Simulation summary

compound & space group & case & functional & remark & result \\
\hline
Al2P3 & C2/m & - & GGA-PBE & - & DOS near E$_{F}$ (about ±0.2 eV) 0.166 states/eV per atom \\
Cu3CTe & Pmmm & - & SCAN & - & DOS near E$_{F}$ (about ±0.2 eV) 0.661 states/eV per atom \\
hcp Tc & P6$_{3}$/mmc & uniaxial strain ε = -1.2% along [1$\bar{1}$00] & r²SCAN & - & DOS near E$_{F}$ (about ±0.2 eV) 0.936 states/eV per atom; average electron speed at the Fermi level 5.310 10⁵ m/s; elastic strain energy 2.244 meV/atom; stress along the uniaxial loading direction (positive for tension) -4.031 GPa \\
Zr$_{3}$SiO$_{4}$ & Imm2 & - & GGA-PBEsol & - & DOS near E$_{F}$ (about ±0.2 eV) 0.323 states/eV per atom \\
WN & P6$_{3}$/mmc & +3% (0001) biaxial strain, out-of-plane dimension fixed & GGA-PBE & - & DOS near E$_{F}$ (about ±0.2 eV) 0.351 states/eV per atom; elastic strain energy 45.25 meV/atom; average in-plane normal stress (+ tensile, − compressive) 22.88 GPa \\
AuNbZrLi & Pmm2 & - & LDA & - & DOS near E$_{F}$ (about ±0.2 eV) 0.797 states/eV per atom \\
Pb$_{3}$La & Pm$\bar{3}$m & at the lattice parameters of LaSn$_{3}$ & GGA-PBEsol & doubtful: the k-mesh, or the interpolation on it, may be too coarse & DOS near E$_{F}$ (about ±0.2 eV) 0.655 states/eV per atom; average electron speed at the Fermi level 5.353 10⁵ m/s \\
MoW$_{2}$Si$_{6}$ & C2/m & (010) in-plane biaxial strain of -0.5% & GGA-PBEsol & - & DOS near E$_{F}$ (about ±0.2 eV) 0.083 states/eV per atom; elastic strain energy 1.163 meV/atom; average in-plane normal stress (+ tensile, − compressive) -2.713 GPa \\
In & I4/mmm & - & r²SCAN & - & DOS near E$_{F}$ (about ±0.2 eV) 0.442 states/eV per atom; average electron speed at the Fermi level 15.27 10⁵ m/s \\
MoWTaS$_{6}$ & P3m1 & - & LDA & - & DOS near E$_{F}$ (about ±0.2 eV) 0.268 states/eV per atom \\
Al$_{4}$NiPd$_{2}$Co & I4mm & - & WC & - & DOS near E$_{F}$ (about ±0.2 eV) 0.523 states/eV per atom; spin polarization near E$_{F}$ -8.24 %; maximum atom-resolved spin moment 0.379 Bohr magnetons \\
Al$_{4}$NiMn & I4/mmm & - & optB88-vdW & - & DOS near E$_{F}$ (about ±0.2 eV) 0.357 states/eV per atom \\